Crystal  Symmetry  Case  Functional  Remark  Surface energy γ [J/m²]
(110)-oriented TiTaMoIr surface  F-43m  8.9-Å-thick slab  DFT-PBEsol  -  2.95
(11-20)-oriented KYO2 surface  P63/mmc  3.4-Å-thick slab  TM  doubtful: it includes the strain energy of another functional's geometry  1.03
(101)-oriented Ti4WGe3 surface  I4/mcm  4.5-Å-thick slab  r2SCAN+SOC  doubtful: it includes the strain energy of another functional's geometry  1.94
(010)-oriented Ti2Se3 surface  P21/m  5.3-Å-thick slab  r2SCAN+D3(BJ)  -  0.95
SrZrO3  C2/c  (110) surface, 11.1 Å film  DFT-r2SCAN  -  1.67
(010)-oriented ZrCuSn surface  Pnma  8.6-Å-thick slab  MACE-MPA-0 (machine-learned potential)  -  1.34
(10-10)-oriented TiIrP surface  P-62m  16.1-Å-thick slab  DFT-PBEsol  -  2.51
(11-20)-oriented GeC surface  P-6m2  6.4-Å-thick slab  r2SCAN+D3(BJ)  -  2.16
(10-10)-oriented PbCdSe2 surface  P63mc  11.0-Å-thick slab  DFT-r2SCAN  -  0.19
(110)-oriented Nb2WMo6 surface  C2/m  8.4-Å-thick slab  DFT-HSE06  doubtful: it includes the strain energy of another functional's geometry  3.46
(100)-oriented Sc6CN2 surface  C2/m  6.9-Å-thick slab  DFT-HSE06  doubtful: it includes the strain energy of another functional's geometry  1.27
(001)-oriented Ni3P surface  Cmcm  9.9-Å-thick slab  DFT-PBEsol  -  2.26
(11-20)-oriented Mg4IrPtIn2 surface  P-6m2  6.9-Å-thick slab  DFT-HSE06  doubtful: it includes the strain energy of another functional's geometry  1.08
Ti4Mo3  R-3m  (0001) surface, 12.8 Å film  DFT-PBEsol  -  2.85
(100)-oriented Ni3Sb surface  I4/mmm  5.5-Å-thick slab  DFT (LDA)  doubtful: it includes the strain energy of another functional's geometry  2.11
Zr2TaSiC4  P3m1  (11-20) surface, 8.5 Å film  PET-MAD-S 1.6 (machine-learned potential)  -  1.73